| Crystal | Space group | Case | Method | Remark | Result |
|---|---|---|---|---|---|
| Ru4Co2NiAl7 | No. 12 | - | PBEsol | - | Debye characteristic temperature from elastic data 579.7 K |
| InSbSiTe4 | - | 2D form | vdW-DF | doubtful | electron affinity (EA) 4.22 eV |
| C18H10Cl2 | No. 2 | at 6 GPa | HSE06+D3(BJ) | doubtful: the cell isn't fully relaxed | conduction-band effective mass 3.55 m_e |
| Cd5OTe4 | I-4m2 | -2.4% uniaxial strain along [001] | r²SCAN | - | calculated Eg (direct) 0.993 eV |